Simulation summary

TiIrRhSn (I-4m2, no. 119)
functional: DFT (PBEsol)
volume: 15.4 Å³ per atom

TiSiO$_4$ (C222$_1$, no. 20), at the lattice parameters of SnSiO$_4$
functional: TASK
calculated band gap: 5.23 eV

HfTeSe (C2/m, no. 12), +1.5% (100) biaxial strain, out-of-plane dimension fixed
functional: rVV10
remark: doubtful: the gap is so narrow that the bands may be crossed or inverted
calculated smallest direct gap: 0.281 eV

SrMg$_2$Bi$_2$ (I4/mmm, no. 139), under biaxial strain of +1% in the (001) plane
functional: QSGW
calculated smallest direct gap: 0.551 eV

MgBi$_2$F$_{12}$ (P-1, no. 2)
functional: r2SCAN+D3(BJ)
lattice constant a: 5.035 Å
lattice constant b: 5.452 Å
lattice constant c: 8.666 Å
density: 5.494 g/cm³
mean distance to the nearest neighbour: 1.977 Å
mean distance from Bi to its 6 nearest neighbours: 2.012 Å

Cs2Bi2O5 (P1), -2.25% uniaxial strain along [100]
functional: BEEF-vdW
volume: 25.2 Å³ per atom

SrAl$_2$O$_4$ (Pnma, no. 62)
functional: rigid-ion Morse (force field)
remark: without LO-TO splitting
highest zone-center phonon frequency: 841 cm⁻¹

BaCdSn2Te4 (P2/m)
functional: DFT (PBEsol)
formation energy: -0.57 eV per atom

Nb$_6$Ga$_2$C (P4/mmm, no. 123)
functional: DFT-LDA
density of states within about 0.2 eV of the Fermi level: 0.660 states/eV per atom

Si$_3$GeN$_4$ (Pm, no. 6)
functional: RPA@r2SCAN
energy of mixing from SiN and GeN in the Pnnm structure: 2.843 meV/atom

Ga$_2$Te$_3$ (I4$_1$md, no. 109), at the lattice parameters of In$_2$Te$_3$
functional: DFT (PBEsol)
calculated smallest direct gap: 0.955 eV

Pt6CdAg3 (Pm), +1.5% biaxial strain in the (010) plane
functional: r2SCAN meta-GGA
remark: without LO-TO splitting
highest zone-center phonon frequency: 197 cm⁻¹

ZrTaN2 (P-3m1)
functional: LDA+SOC
density of states within about 0.2 eV of the Fermi level: 0.413 states/eV per atom
mean Fermi velocity: 4.840 10⁵ m/s

MgHfO$_3$ (Cmcm, no. 63)
functional: LAK
hole mass (harmonic mean over directions): 0.916 m_e

NiPtAg$_2$O$_4$ (P2/m, no. 10), under uniaxial strain of -1.5% in the [010] direction
functional: BEEF-vdW
remark: without LO-TO splitting
highest zone-center phonon frequency: 598 cm⁻¹

ZrPtGa$_2$ (Cmcm, no. 63)
functional: MS0
volume: 16.5 Å³ per atom